Calculated properties

Within PET-OMat-S (machine-learned potential), IrGe in Pnma, No. 62 is found to have a maximum phonon frequency at Γ (simulation cell) of 252.7 1/cm. MgNiO$_2$ in Pmmm, No. 47 (ε = -4.5% along [001], all other strain components zero) was studied in r²SCAN, where its maximum phonon frequency at Γ (simulation cell) equals 650.3 1/cm, its largest single-site spin moment (m$_{max}$) equals 1.555 Bohr magnetons, its energy relative to the unstrained structure equals 25.17 meV per atom and its uniaxial stress (tension positive) equals -21.61 GPa. Pt3Cd2 in C2/m was studied in PET-MAD-S 1.6 (machine-learned potential), where its maximum phonon frequency at Γ (simulation cell) equals 196.0 1/cm. BeInAlS$_4$ in I$\bar{4}$, No. 82 was studied in r²SCAN, where its maximum phonon frequency at Γ (simulation cell) equals 529.5 1/cm. ZrTiN$_2$O in Fmm2, No. 42 was studied in r2SCAN+D3(BJ)-ATM, where its maximum phonon frequency at Γ (simulation cell) equals 868.8 1/cm and its ΔE$_{mix}$ vs. I4/mmm Zr$_2$N$_2$O and I4/mmm Ti$_2$N$_2$O equals 29.88 meV per atom. Within GGA-PBEsol, Pb2Sn4TeSe5 in C2 (remark: doubtful: it relaxed to a cell whose proportions differ from the given one's by over 8%) is found to have a maximum phonon frequency at Γ (simulation cell) of 139.4 1/cm and a ΔE$_{mix}$ vs. Immm PbSn$_2$Te$_3$ and Immm PbSn$_2$Se$_3$ of 6.984 meV per atom. Within r²SCAN, NiCN$_2$ in P$\bar{6}$m2, No. 187 (external pressure of 8 GPa) is found to have a maximum phonon frequency at Γ (simulation cell) of 2240 1/cm and a largest single-site spin moment (m$_{max}$) of 1.508 Bohr magnetons. Within HSE06+D3, BeZnAt$_4$ in C2, No. 5 is found to have a maximum phonon frequency at Γ (simulation cell) of 415.7 1/cm and a ΔE$_{mix}$ vs. Ibam BeAt$_2$ and Ibam ZnAt$_2$ of 7.080 meV per atom.